Simulation summary

formula & case & functional & remark & result \\
\hline
oxygen vacancy in amorphous mixed Sn–Zn oxide, metal ratio Sn:Zn = 1:1 & electron chemical potential at the CBM, ½O$_2$ as the reservoir & DFT-HSE06 & a learned potential made the glass; not checked against measurements; some of its traps are shallow in r2SCAN, and may ionise in a larger cell & σ of the defect formation energy E^f over all sampled sites for q = 0 0.50 eV \\
N on O's site in amorphous In-Ga oxide (In:Ga = 1:5) & Fermi level at the conduction band minimum, against ½N2 and ½O2 & DD-PBE0 & a learned potential made the glass; not checked against measurements, and a related check on crystals missed & σ of the defect formation energy E^f over all sampled sites for q = +1 0.59 eV; σ of the defect formation energy E^f over all sampled sites for q = -1 0.43 eV \\
oxygen vacancy in amorphous mixed Sn–Zn oxide, metal ratio Sn:Zn = 1:2 & electron chemical potential at the CBM, ½O$_2$ as the reservoir & DFT-r2SCAN & a learned potential made the glass; not checked against measurements; some of its traps are shallow in r2SCAN, and may ionise in a larger cell & σ of the defect formation energy E^f over all sampled sites for q = 0 0.31 eV \\
H_i defect in amorphous In-Ga-Mg oxide, cation ratio In:Ga:Mg = 1:1:1 & electron chemical potential at the CBM, ½H$_2$ as the reservoir & DFT-r2SCAN & a learned potential made the glass; not checked against measurements & σ of the defect formation energy E^f over all sampled sites for q = +1 0.27 eV; site-to-site standard deviation of the defect formation energy (q = -1, hydride only for q = -1) 0.24 eV \\